Calculated properties

calcium scandium palladium arsenide (Ca2ScPd3As4) (P-4m2), titanium dopant on a scandium site, substituted fraction x = 1/4 by PBEsol -> near-Fermi-level density of states (DOS, window half-width ≈ 0.4 eV) 0.365 states/eV per atom
intermetallic Ta6RhPt5 (Immm) by HISS -> near-Fermi-level density of states (DOS, window half-width ≈ 0.4 eV) 0.386 states/eV per atom
2H-NbS2 (P63/mmc), manganese dopant on a niobium site, substituted fraction x = 1/8 by LDA -> near-Fermi-level density of states (DOS, window half-width ≈ 0.4 eV) 0.642 states/eV per atom, total spin magnetic moment of the cell 0.002 μB, largest local spin magnetic moment μ_spin 0.001 μB
Al5AsN4 (Cm), selenium dopant on a nitrogen site (site 1 of 2), substituted fraction x = 1/12 by PBEsol -> near-Fermi-level density of states (DOS, window half-width ≈ 0.4 eV) 0.093 states/eV per atom
6R-TaSe2 (R3m), La substituting for Ta (site 1 of 2), 1 in 8 by r2SCAN+SOC (remark: doubtful: the cells may differ in a second way, such as a distortion that only some of them made, so their differences needn't come from the stated change) -> near-Fermi-level density of states (DOS, window half-width ≈ 0.4 eV) 0.432 states/eV per atom
Pt5Se8Te2 (P-1), sulfur dopant on a selenium site (site 1 of 4), substituted fraction x = 1/16 by BEEF-vdW -> near-Fermi-level density of states (DOS, window half-width ≈ 0.4 eV) 0.215 states/eV per atom
tin bismuth selenide (Sn5BiSe6) (C2/m), indium dopant on a tin site (site 3 of 3), substituted fraction x = 1/20 by HSE06 (remark: doubtful: the cells may differ in a second way, such as a distortion that only some of them made, so their differences needn't come from the stated change) -> near-Fermi-level density of states (DOS, window half-width ≈ 0.4 eV) 0.248 states/eV per atom
tantalum gallium carbide (Ta5Ga2C3) (R-3m), silicon dopant on a gallium site, substituted fraction x = 1/8 by PBEsol -> near-Fermi-level density of states (DOS, window half-width ≈ 0.4 eV) 0.288 states/eV per atom
intermetallic TiAu4Zn3 (P4/mmm) by HSE06 -> near-Fermi-level density of states (DOS, window half-width ≈ 0.4 eV) 0.376 states/eV per atom
B2Co5P (Fmmm) by MVS -> near-Fermi-level density of states (DOS, window half-width ≈ 0.4 eV) 0.838 states/eV per atom, spin polarization near the Fermi level -61.18 %, largest local spin magnetic moment μ_spin 1.315 μB
L12 GeNi3, beryllium dopant on a nickel site, substituted fraction x = 1/24 by r2SCAN -> near-Fermi-level density of states (DOS, window half-width ≈ 0.4 eV) 0.491 states/eV per atom
calcium zinc germanide (CaZn4Ge3) (P4/mmm), arsenic dopant on a germanium site (8-fold site), substituted fraction x = 1/12 by r2SCAN -> near-Fermi-level density of states (DOS, window half-width ≈ 0.4 eV) 0.170 states/eV per atom
As3In8Sb5 (P-1), tellurium dopant on an antimony site (site 3 of 3), 20% Te-doped by r2SCAN -> near-Fermi-level density of states (DOS, window half-width ≈ 0.4 eV) 0.461 states/eV per atom
intermetallic MgCu4Zn3 (P4/mmm), indium dopant on a zinc site (site 3 of 3), substituted fraction x = 1/12 by r2SCAN -> near-Fermi-level density of states (DOS, window half-width ≈ 0.4 eV) 0.248 states/eV per atom
intermetallic Rh3Ga4 (R-3m) by WC -> near-Fermi-level density of states (DOS, window half-width ≈ 0.4 eV) 0.442 states/eV per atom
VSnS4 (Pmn21) by rVV10 -> near-Fermi-level density of states (DOS, window half-width ≈ 0.4 eV) 0.477 states/eV per atom, spin polarization near the Fermi level 50.87 %, largest local spin magnetic moment μ_spin 0.752 μB